HfTi<sub>3</sub>N<sub>4</sub> (#47), neutral Hf vacancy (VHf), 32-atom cell, chemical potentials of the pure elements by PET-MAD-S 1.6 (machine-learned potential) → formation energy 3.06 eV
cuprite-type Ag2O (Pn-3m), neutral Ag vacancy, 48-atom cell, O-rich by r2SCAN+D3(BJ)-ATM → formation energy 0.79 eV
Hf<sub>2</sub>ZrCN<sub>2</sub> (#44), neutral Hf vacancy (VHf) (site 2 of 2), 30-atom supercell, -1% in-plane biaxial strain, (001)-oriented in the ordered crystal's frame, pure-element reservoirs by vdW-DF-cx (remark: doubtful: it includes the strain energy of another functional's geometry) → formation energy 4.55 eV
NaCrSe<sub>2</sub> (#166), neutral Na vacancy (VNa), 28-atom cell, chemical potentials of the pure elements by r2SCAN+rVV10 (remark: doubtful: it includes the strain energy of another functional's geometry) → formation energy 2.54 eV
MgZn2O3 (I-4m2), neutral Mg-on-Zn antisite, under -2.4% of biaxial strain in the (001) plane, 30-atom cell, from the pure elements by MACE-MPA-0 (machine-learned potential) → formation energy -2.41 eV
NiO (#131), neutral O vacancy (VO), in the oxygen-rich limit, using a cell of 32 atoms by vdW-DF-cx → formation energy 3.60 eV
orthorhombic HgO, neutral Hg self-interstitial (Hg<sub>i</sub>), in the mercury-rich limit, using a cell of 32 atoms by r2SCAN+D3(BJ) → formation energy 2.60 eV
AuCu3-type YIn3 (Pm-3m), neutral In vacancy, 32-atom cell, In-rich by r²SCAN (remark: doubtful: it includes the strain energy of another functional's geometry) → formation energy 0.81 eV
InAlNSb (#160), neutral Al-on-Sb antisite defect (AlSb), 28-atom cell, chemical potentials of the pure elements by PET-MAD-S 1.6 (machine-learned potential) → formation energy 1.02 eV
Sn<sub>2</sub>Ge<sub>3</sub>Si<sub>7</sub> (#156), neutral Ge vacancy (VGe) (site 1 of 3), 36-atom cell, chemical potentials of the pure elements by GGA-PBEsol → formation energy 2.84 eV
GaAl<sub>3</sub>O<sub>6</sub> (#146), neutral H at an interstitial site (H<sub>i</sub>), 40-atom cell, chemical potentials of the pure elements by GGA-PBEsol → formation energy 3.78 eV
Ta<sub>3</sub>B<sub>4</sub> (#71), neutral Ta vacancy (VTa) (7-fold site), in the boron-rich limit, using a cell of 35 atoms by MACE-MPA-0 (machine-learned potential) → formation energy 1.77 eV
MgCdSSe (#156), neutral Mg vacancy (VMg), 36-atom cell, chemical potentials of the pure elements by rev-vdW-DF2 (remark: doubtful: it includes the strain energy of another functional's geometry) → formation energy 5.19 eV
Zr<sub>3</sub>NbN<sub>4</sub> (#65), neutral N vacancy (VN) (next to 1 Nb and 5 Zr), 32-atom cell, chemical potentials of the pure elements by r2SCAN+rVV10 (remark: doubtful: it includes the strain energy of another functional's geometry) → formation energy 3.39 eV
YScGaN<sub>3</sub> (#156), neutral Y-on-Ga antisite defect (YGa), 24-atom cell, chemical potentials of the pure elements by GGA-PBEsol → formation energy -2.35 eV
Rb<sub>3</sub>AuO<sub>2</sub> (#167), neutral Rb-on-Au antisite defect (RbAu), 24-atom cell, chemical potentials of the pure elements by PBEsol+D3(BJ) (remark: doubtful: it includes the strain energy of another functional's geometry) → formation energy 0.29 eV
tetragonal AgInS<sub>2</sub>, neutral Ag vacancy (VAg), 32-atom cell, chemical potentials of the pure elements by WC (remark: doubtful: it includes the strain energy of another functional's geometry) → formation energy 1.13 eV
K5AuPAs (P63mc), neutral Au vacancy, 32-atom cell, from the pure elements by DFT-LDA → formation energy 2.25 eV
Si<sub>5</sub>C (#44), neutral C vacancy (VC), in the silicon-rich limit, using a cell of 30 atoms by DFT-LDA (remark: doubtful: it includes the strain energy of another functional's geometry) → formation energy 2.06 eV
TiCo<sub>3</sub>Al<sub>2</sub> (#51), neutral Al vacancy (VAl) (site 1 of 2), 24-atom cell, chemical potentials of the pure elements by GGA-PBE → formation energy 3.21 eV
Li<sub>4</sub>BaP<sub>2</sub> (#141), neutral P self-interstitial (P<sub>i</sub>), 28-atom cell, chemical potentials of the pure elements by GGA-PBEsol → formation energy 0.47 eV
VNbO<sub>4</sub> (#4), neutral Nb vacancy (Vac<sub>Nb</sub>), 36-atom cell, chemical potentials of the pure elements by GGA-PBEsol (remark: doubtful) → formation energy 4.03 eV
InGa<sub>2</sub>AlSb<sub>4</sub> (#25), neutral Ga-on-Sb antisite defect (GaSb) (next to 2 Al and 2 Ga), -1.6% equibiaxial strain parallel to (001) ({001} of the underlying tetragonal lattice), 32-atom simulation cell, pure elements as reservoirs by PET-OMAD-S (machine-learned potential) → formation energy 1.50 eV
CeLaSb<sub>2</sub>Te<sub>2</sub> (#99), neutral Te vacancy (VTe) (next to 4 Ce and 1 La), 24-atom cell, chemical potentials of the pure elements by MACE-MPA-0 (machine-learned potential) → formation energy 2.84 eV
KNiPS<sub>4</sub> (#136), neutral K vacancy (VK), 28-atom cell, chemical potentials of the pure elements by r²SCAN → formation energy 3.49 eV
HfZrTi<sub>2</sub>O<sub>8</sub> (#119), neutral O vacancy (VO) (site 2 of 2), 36-atom cell, chemical potentials of the pure elements by GGA-PBE → formation energy 5.75 eV
La<sub>2</sub>Si<sub>3</sub>O<sub>9</sub> (#176), neutral O vacancy (VO) (2-fold site), 28-atom cell, chemical potentials of the pure elements by DFT-LDA → formation energy 5.83 eV
RuCuAl<sub>4</sub> (#123), neutral Cu-on-Ru antisite defect (CuRu), 24-atom cell, chemical potentials of the pure elements by GGA-PBE (remark: doubtful: it includes the strain energy of another functional's geometry) → formation energy 1.49 eV
HfTiSi<sub>2</sub>O<sub>8</sub> (#65), neutral O self-interstitial (O<sub>i</sub>), 24-atom cell, chemical potentials of the pure elements by GGA-PBE → formation energy 1.66 eV
cubic SrSi<sub>2</sub>, neutral Si vacancy (VSi), in the strontium-rich limit, using a cell of 24 atoms by DFT-LDA (remark: doubtful: it includes the strain energy of another functional's geometry) → formation energy 0.66 eV
Mo<sub>3</sub>WS<sub>8</sub> (#44), neutral S vacancy (VS) (site 3 of 4), 24-atom cell, chemical potentials of the pure elements by optB88-vdW (remark: doubtful: it includes the strain energy of another functional's geometry) → formation energy 3.25 eV
CoAl<sub>3</sub> (#123), neutral Al vacancy (VAl) (13-fold site), in the cobalt-rich limit, using a cell of 32 atoms by SCAN (remark: doubtful: it includes the strain energy of another functional's geometry) → formation energy 2.01 eV